{"compound": "Ta4WSe10", "space_group": "Cm, No. 8", "system": "free-standing 2D crystal, thickness of 2 layers", "method": "r²SCAN+D3(BJ)", "DOS within ~0.2 eV of EF [states/eV per atom]": 0.446}
{"compound": "Ti3AuAl2(100) slab", "space_group": "Cmmm, No. 65", "system": "t_film = 3.9 Å", "method": "DFT (PBEsol)", "DOS within ~0.2 eV of EF [states/eV per atom]": 2.118}
{"compound": "TiCoSn", "space_group": "Pnma", "system": "(010) surface, 8.1 Å film", "method": "DFT (r2SCAN)", "workfunction [eV]": 4.19}
{"compound": "AlIn3NPAs2", "space_group": "Pmm2, No. 25", "method": "DFT (PBEsol)", "heat of formation [eV atom⁻¹]": -0.15}
{"compound": "In5AsSb4", "space_group": "I-4, No. 82", "method": "MACE-MPA-0+D3(BJ) (machine-learned potential)", "atomic volume [Å^3/atom]": 33.5}
{"compound": "Ag3Cu2(101) slab", "space_group": "P4/nmm, No. 129", "system": "t_film = 8.4 Å", "method": "DFT (r2SCAN)", "surface energy per unit area [J m-2]": 1.26}
{"compound": "α-NbPd3", "system": "yttrium-for-niobium substitution, site fraction 1/9", "method": "DFT (r2SCAN)", "DOS within ~0.4 eV of EF [states/eV per atom]": 0.444}
{"compound": "Hf3VSe6Te2", "space_group": "Pm, No. 6", "method": "r²SCAN+D3(BJ)", "cell length a [Å]": 6.359, "lattice parameter b [Å]": 7.455, "unit-cell edge length c [Å]": 6.472, "volumetric mass density [g/cm³]": 7.119, "mean nearest-neighbour distance [Å]": 2.635, "β (conventional cell) [deg]": 90.10}
{"compound": "delafossite CuAlO2(11-20) slab", "space_group": "R-3m, No. 166", "system": "t_film = 10.0 Å", "method": "hybrid DFT (HSE06)", "EA [eV]": 2.30}
{"compound": "Ta2RuPt", "space_group": "I4/mmm", "system": "(100) surface, 6.1 Å film", "method": "hybrid DFT (HSE06)", "workfunction [eV]": 4.70}
{"compound": "Mo4C3", "space_group": "R3m, No. 160", "method": "SevenNet-0 (machine-learned potential)", "G_VRH [GPa]": 56.34, "Young's modulus E in the Hill approximation [GPa]": 156.6, "single-crystal elastic constant C11 [GPa]": 284.4, "single-crystal elastic constant C12 [GPa]": 180.8, "single-crystal elastic constant C13 [GPa]": 224.6, "single-crystal elastic constant C33 [GPa]": 330.3}
{"compound": "Sn7C", "space_group": "P-43m, No. 215", "method": "DFT (r2SCAN)", "volumetric mass density [g/cm³]": 5.884, "mean nearest-neighbour distance [Å]": 2.506, "cell length a [Å]": 6.196, "average distance d_avg from Sn to the 4 nearest atoms [Å]": 2.754, "average distance d_avg from C to the 4 nearest atoms [Å]": 2.313}
{"compound": "Co4PtNi8(001) slab", "space_group": "C2/m, No. 12", "system": "t_film = 10.2 Å", "method": "PBEsol+DMFT", "calculated E_gap [eV]": 0.00}
{"compound": "Ga3Al2P2As3", "space_group": "C2, No. 5", "system": "iron-for-gallium substitution (next to 3 As and 1 P), site fraction 1/9", "method": "DD-PBE0", "calculated largest gap near EF [eV]": 0.970, "calculated energy gap between occupied and unoccupied states [eV]": 0.970, "net spin magnetization integrated over the cell [μ_B]": 5, "largest atomic spin magnetic moment [μ_B]": 3.557}
{"compound": "AuSnSb2(110) slab", "space_group": "I-42d, No. 122", "system": "t_film = 9.0 Å", "method": "DFT (r2SCAN)", "mean nearest-neighbour distance [Å]": 2.707, "slab thickness between the outermost nuclei [Å]": 7.397, "min. internuclear distance [Å]": 2.633}
{"compound": "Ba5Sr2Au2(11-20) slab", "space_group": "P-3m1, No. 164", "system": "t_film = 6.7 Å", "method": "BEEF-vdW", "workfunction [eV]": 2.66}
{"compound": "Ta5Fe", "space_group": "P4/mmm", "system": "(101) surface, 12.1 Å film", "method": "MACE-MPA-0 (machine-learned potential)", "surface energy per unit area [J m-2]": 2.52}
{"compound": "Ca3SeTe2", "space_group": "P-3m1, No. 164", "method": "r²SCAN0", "calculated E_gap [eV]": 3.22}
{"compound": "Cd5HgS3TeSe2", "space_group": "Cm, No. 8", "method": "DFT (r2SCAN)", "average distance d_avg from Te to the 4 nearest atoms [Å]": 2.784, "average distance d_avg from Se to the 4 nearest atoms [Å]": 2.662}
{"compound": "Ti3Ir2Si3", "space_group": "Cmcm", "system": "neutral Ti-on-Si antisite (next to 2 Ir and 7 Ti), 48-atom cell", "method": "DFT (r2SCAN)", "DOS within ~0.4 eV of EF [states/eV per atom]": 0.610}
{"compound": "Hf5In3", "space_group": "P4/mmm", "system": "(110) surface, 8.7 Å film", "method": "DFT (r2SCAN)", "workfunction [eV]": 3.98}
{"compound": "CsRbAg2ZrTe4", "space_group": "P2, No. 3", "method": "RS-DDH", "calculated largest gap near EF [eV]": 2.470, "calculated energy gap between occupied and unoccupied states [eV]": 2.470}
{"compound": "cubic CaSiO3 perovskite", "space_group": "Pm-3m, No. 221", "method": "vdW-DF-cx", "calculated largest gap near EF [eV]": 3.928, "calculated energy gap between occupied and unoccupied states [eV]": 3.928}
{"compound": "TaMo3S7Se", "space_group": "P3m1, No. 156", "method": "HSE12s", "DOS within ~0.4 eV of EF [states/eV per atom]": 0.169}
{"compound": "PtNi3GeSi3", "space_group": "R3, No. 146", "system": "aluminum-for-germanium substitution, site fraction 1/4", "method": "SevenNet-l3i5 (machine-learned potential)", "remark": "doubtful: it relaxed to a cell whose proportions differ from the given one's by over 8%", "substitution energy E_sub [eV]": -1.23}
{"compound": "CsBaIrH6(110) slab", "space_group": "F-43m, No. 216", "system": "t_film = 8.8 Å", "method": "hybrid DFT (HSE06)", "ionization potential [eV]": 4.89}
{"compound": "HfZrMo4O16", "space_group": "C2", "method": "hybrid DFT (HSE06)", "atomic volume [Å^3/atom]": 13.0}
{"compound": "MgVO2", "space_group": "C2/m", "system": "Y substituting for Mg, 1 in 8", "method": "vdW-DF-C09", "remark": "doubtful", "net spin magnetization integrated over the cell [μ_B]": 0.491, "largest atomic spin magnetic moment [μ_B]": 2.236}
{"compound": "Ta6VC7", "space_group": "R-3m, No. 166", "method": "MACE-MPA-0 (machine-learned potential)", "K0 [GPa]": 359}
{"compound": "BaRu2BP", "space_group": "I4mm, No. 107", "system": "neutral vacancy on the barium sublattice, supercell of 25 atoms", "method": "TM", "remark": "doubtful: the average over energy may be far from the value at the Fermi level itself, and can even change the other way", "DOS within ~0.4 eV of EF [states/eV per atom]": 0.452}
{"compound": "TaNb2Si6", "space_group": "C222", "system": "(001) surface, 13.1 Å film", "method": "DFT (r2SCAN)", "DOS within ~0.2 eV of EF [states/eV per atom]": 0.569}
{"compound": "La2Rh4AgAs3", "space_group": "C222", "system": "Pt substituting for Rh (site 2 of 3), 1 in 12", "method": "PET-OMat-S (machine-learned potential)", "substitution energy E_sub [eV]": 0.28}